Simulation summary

At the PBEsol on HSE06 geometries level, Li_{Ga} in β-gallia (charge -1, spin 1/2, on the Ga site with 4 O at a mean 1.84 Å, about Cs symmetry, nucleus: Ga with 6 O at 1.84 to 2.13 Å, 4.3 Å from the atom with the most spin, mean of 2 alike) (remark: the isotropic part lacks core polarization) shows an isotropic hf interaction constant a of ⁶⁹Ga of -14.8 MHz and an axial hyperfine coupling constant b of ⁶⁹Ga (with A∥ = a + 2b) of 0.34 MHz. According to r²SCAN on HSE06 geometries, Ca_{Ga}–Fe_{Ga} in alpha-gallium(III) nitride (charge +1, spin 5/2, about Cs symmetry, nucleus: Ga with 4 N at 1.92 to 1.97 Å, 6.24 Å from the atom with the most spin, mean of 2 alike) (remark: the ground state is unsure; the isotropic part lacks core polarization; in a test radical the isotropic part was over 25% off the all-electron value) has an isotropic hf interaction constant a of ⁶⁹Ga of -17.9 MHz and an axial hyperfine coupling constant b of ⁶⁹Ga (with A∥ = a + 2b) of 0.51 MHz.